First-principles data

According to r2SCAN+rVV10, HfO$_2$:Lu (Pca2₁, 6.25% cation-site substitution, 1.56% of O sites vacant for charge balance) ((001) film, 0% biaxial strain, Hf$_{30}$Lu$_2$O$_{63}$ SQS cell, homogeneous polarization switching via the tetragonal phase) (remark: not checked against measurements) has an energy barrier for polarization reversal of 70.1 meV per formula unit, a ΔE(reversed − initial), same dopant site occupancy of 11.7 meV per formula unit and a P$_s$ = ΔP/2 along the c axis of 49.8 μC/cm2.
According to HSE06 on r2SCAN+rVV10 geometries, wurtzite Al0.75Sc0.25N with Zn on 8.33% of the cation sites and Ti on 8.33% of the cation sites (stress-free, one quasi-random Al28Sc12Ti4Zn4N48 cell, uniform polarization reversal through the layered hexagonal structure) (remark: not checked against measurements) has an energy barrier for polarization reversal of 78.0 meV per formula unit.
According to r2SCAN+rVV10, calcium- and titanium-codoped wurtzite AlN, with 16.7% and 16.7% of cation sites occupied, respectively ((0001)-oriented film at -3% epitaxial strain, biaxial, one Al$_{32}$Ca$_8$Ti$_8$N$_{48}$ special quasirandom structure, uniform switching through the hexagonal layered (h-BN-type) phase) (remark: not checked against measurements) has an energy barrier for polarization reversal of 555.3 meV per formula unit, a ΔE(reversed − initial), same dopant site occupancy of -6.5 meV per formula unit and a P$_s$ = ΔP/2 along the c axis of 134.2 μC/cm2.
At the r2SCAN level, Hf$_{0.5}$Zr$_{0.5}$O$_2$:Lu (Pca2₁, 6.25% cation-site substitution, 1.56% of O sites vacant for charge balance) ((111) thin film, +2% epitaxial strain, one Hf$_{15}$Zr$_{15}$Lu$_2$O$_{63}$ SQS supercell, lowest unconstrained path found for ferroelectric switching of 32 f.u.) (remark: not checked against measurements) shows an energy barrier for polarization reversal of 21.4 meV per formula unit.
At the LDA level, polar orthorhombic (Pca21) Hf0.5Zr0.5O2 with Ti on 12.5% of the cation sites ((001) film at +2% biaxial strain, one quasi-random Hf14Zr14Ti4O64 cell, lowest unconstrained path found for polarization reversal in 32 formula units) (remark: not checked against measurements; the path passes a structure below both polar states; its saddle is one of uniform reversal) shows an energy barrier for polarization reversal of 3.3 meV per formula unit.
At the LDA level, sodium- and aluminum-codoped wurtzite ZnO, with 25% and 25% of cation sites occupied, respectively (σ = 0, Zn$_{24}$Na$_{12}$Al$_{12}$O$_{48}$ SQS (one configuration), lowest path found for P reversal of 48 f.u., no constraint on the path) (remark: not checked against measurements) shows an energy barrier for polarization reversal of 23.9 meV per formula unit.
According to r2SCAN+rVV10, polar orthorhombic (Pca21) ZrO$_2$ with Al on 3.12% of the cation sites and H on 1.56% of the anion sites (σ = 0, Zr$_{31}$AlO$_{63}$H SQS (one configuration), lowest path found for P reversal of 32 f.u., no constraint on the path) (remark: not checked against measurements) has an energy barrier for polarization reversal of 33.5 meV per formula unit.
At the PBEsol level, zinc- and zirconium-codoped wurtzite AlN, with 8.33% and 8.33% of cation sites occupied, respectively ((0001) thin film, -3% epitaxial strain, one Al$_{40}$Zn$_4$Zr$_4$N$_{48}$ SQS supercell, lowest unconstrained path found for ferroelectric switching of 48 f.u.) (remark: not checked against measurements) shows an energy barrier for polarization reversal of 95.9 meV per formula unit.
According to HSE06 on r2SCAN+rVV10 geometries, Hf$_{0.5}$Zr$_{0.5}$O$_2$:Er (Pca2₁, 6.25% cation-site substitution, 1.56% of O sites vacant for charge balance) ((001) film, 0% biaxial strain, Hf$_{15}$Zr$_{15}$Er$_2$O$_{63}$ SQS cell, homogeneous polarization switching via the tetragonal phase) (remark: not checked against measurements) has an energy barrier for polarization reversal of 45.8 meV per formula unit.
According to LDA, Ti-doped polar orthorhombic HfO$_2$ (Pca2₁) with Ti on 12.5% of cation sites (-2% biaxially strained (111) film, disorder represented by a single Hf$_{28}$Ti$_4$O$_{64}$ SQS, concerted polarization flip, polar and spacer layers exchanging roles) (remark: not checked against measurements) has an energy barrier for polarization reversal of 65.2 meV per formula unit, a ΔE(reversed − initial), same dopant site occupancy of -0.6 meV per formula unit and a P$_s$ = ΔP/2 along the c axis of 63.5 μC/cm2.
According to r2SCAN, wurtzite-type BeO with magnesium substituted on 25% of the cation sites (zero stress, one Be$_{36}$Mg$_{12}$O$_{48}$ SQS supercell, coherent switching path through the planar layered-hexagonal structure) (remark: not checked against measurements) has an energy barrier for polarization reversal of 228.8 meV per formula unit and a ΔE(reversed − initial), same dopant site occupancy of 7.2 meV per formula unit.
At the r2SCAN level, calcium- and silicon-codoped wurtzite AlN, with 16.7% and 16.7% of cation sites occupied, respectively ((0001) thin film, 0% epitaxial strain, one Al$_{32}$Ca$_8$Si$_8$N$_{48}$ SQS supercell, lowest unconstrained path found for ferroelectric switching of 48 f.u.) (remark: not checked against measurements) shows an energy barrier for polarization reversal of 63.0 meV per formula unit.
According to PBEsol, polar orthorhombic (Pca21) ZrO2 with La on 6.25% of the cation sites and compensating vacancies on 1.56% of the O sites ((111) film at 0% biaxial strain, one quasi-random Zr30La2O63 cell, lowest unconstrained path found for polarization reversal in 32 formula units) (remark: not checked against measurements) has an energy barrier for polarization reversal of 26.5 meV per formula unit.
At the LDA level, polar orthorhombic (Pca21) ZrO$_2$ with Y on 3.12% of the cation sites and H on 1.56% of the anion sites (stress-free, one Zr$_{31}$YO$_{63}$H SQS, homogeneous ferroelectric reversal along the tetragonal-mediated path) (remark: not checked against measurements) shows an energy barrier for polarization reversal of 36.4 meV per formula unit, a ΔE(reversed − initial), same dopant site occupancy of 6.5 meV per formula unit and a P$_s$ = ΔP/2 along the c axis of 54.1 μC/cm2.
At the PBEsol level, strontium- and germanium-codoped wurtzite AlN, with 8.33% and 8.33% of cation sites occupied, respectively (σ = 0, Al$_{40}$Sr$_4$Ge$_4$N$_{48}$ SQS (one configuration), lowest path found for P reversal of 48 f.u., no constraint on the path) (remark: not checked against measurements) shows an energy barrier for polarization reversal of 77.8 meV per formula unit.
According to r2SCAN, polar orthorhombic (Pca21) ZrO$_2$ with La on 3.12% of the cation sites and Cl on 1.56% of the anion sites (zero stress, single Zr$_{31}$LaO$_{63}$Cl SQS cell, homogeneous polarization switching with polar and spacer layers interchanged) (remark: not checked against measurements; another path to the same state is lower) has an energy barrier for polarization reversal of 63.5 meV per formula unit.
At the r2SCAN+rVV10 level, magnesium- and germanium-codoped wurtzite AlN, with 16.7% and 16.7% of cation sites occupied, respectively (σ = 0, Al$_{32}$Mg$_8$Ge$_8$N$_{48}$ SQS (one configuration), lowest path found for P reversal of 48 f.u., no constraint on the path) (remark: not checked against measurements) shows an energy barrier for polarization reversal of 82.1 meV per formula unit.
At the LDA level, polar orthorhombic (Pca21) HfO2 with Ca on 3.12% of the cation sites, compensating vacancies on 1.56% of the O sites and uncompensated vacancies on 3.12% of the O sites (stress-free, one quasi-random Hf31CaO61 cell, uniform polarization reversal with the polar and spacer layers swapping roles) (remark: not checked against measurements) shows an energy barrier for polarization reversal of 64.7 meV per formula unit, a ΔE(reversed − initial), same dopant site occupancy of 29.6 meV per formula unit and a P$_s$ = ΔP/2 along the c axis of 54.0 μC/cm2.
At the r2SCAN level, Sn-doped polar orthorhombic HfO$_2$ (Pca2₁) with Sn on 6.25% of cation sites ((001) thin film, 0% epitaxial strain, one Hf$_{30}$Sn$_2$O$_{64}$ SQS supercell, lowest unconstrained path found for ferroelectric switching of 32 f.u.) (remark: not checked against measurements) shows an energy barrier for polarization reversal of 40.8 meV per formula unit.
According to LDA, Hf-substituted wurtzite AlN (cation-site fraction 6.25%) with compensating cation vacancies (cation-site fraction 2.08%) ((0001)-oriented film at +2% epitaxial strain, biaxial, one Al$_{44}$Hf$_3$N$_{48}$ special quasirandom structure, uniform switching through the hexagonal layered (h-BN-type) phase) (remark: not checked against measurements) has an energy barrier for polarization reversal of 191.7 meV per formula unit, a ΔE(reversed − initial), same dopant site occupancy of 1.6 meV per formula unit and a P$_s$ = ΔP/2 along the c axis of 118.3 μC/cm2.
According to r2SCAN, Hf$_{0.5}$Zr$_{0.5}$O$_2$ (polar orthorhombic, No. 29) doped with Al and Mo on 12.5% and 6.25% of the cation sites respectively (zero stress, single Hf$_{13}$Zr$_{13}$Al$_4$Mo$_2$O$_{64}$ SQS cell, homogeneous polarization switching with polar and spacer layers interchanged) (remark: not checked against measurements; another path to the same state is lower) has an energy barrier for polarization reversal of 5.3 meV per formula unit.
At the PBEsol level, Hf-substituted wurtzite Al$_{0.75}$Sc$_{0.25}$N (cation-site fraction 6.25%) with compensating cation vacancies (cation-site fraction 2.08%) ((0001) thin film, 0% epitaxial strain, one Al$_{32}$Sc$_{12}$Hf$_3$N$_{48}$ SQS supercell, lowest unconstrained path found for ferroelectric switching of 48 f.u.) (remark: not checked against measurements) shows an energy barrier for polarization reversal of 52.5 meV per formula unit.
At the LDA level, ZrO$_2$ (polar orthorhombic, No. 29) doped with Mg and W on 6.25% and 6.25% of the cation sites respectively (σ = 0, Zr$_{28}$Mg$_2$W$_2$O$_{64}$ SQS (one configuration), lowest path found for P reversal of 32 f.u., no constraint on the path) (remark: not checked against measurements) shows an energy barrier for polarization reversal of 22.6 meV per formula unit.
According to r2SCAN+rVV10, HfO$_2$ (polar orthorhombic, No. 29) doped with Sr and Nb on 6.25% and 12.5% of the cation sites respectively (stress-free, one Hf$_{26}$Nb$_4$Sr$_2$O$_{64}$ SQS, homogeneous ferroelectric reversal along the tetragonal-mediated path) (remark: not checked against measurements; the tetragonal structure is distorted) has an energy barrier for polarization reversal of 49.4 meV per formula unit, a ΔE(reversed − initial), same dopant site occupancy of -20.2 meV per formula unit and a P$_s$ = ΔP/2 along the c axis of 51.3 μC/cm2.